Task: estimate the one-shot HSE06 on r2SCAN+rVV10 orbitals and geometries result for a freestanding (111)-oriented HfO2 thin film 6 cation layers thick, cut from the ferroelectric orthorhombic Pca2_1 phase (P ∥ c, 1 OH⁻ (positive face) and 1 H⁺ (negative face) per 45 Å² cell, with 2 Al in place of Hf and 1 missing O, dopants in the +P face's outermost cation layer) (remark: the same calculation in r2SCAN+rVV10 missed its lab check; includes a lasting rearrangement of the host; the doped film is only metastable with the dopants in the middle).
Answer: energy of segregation from the centre of the film (negative if exothermic) -1.005 eV per Al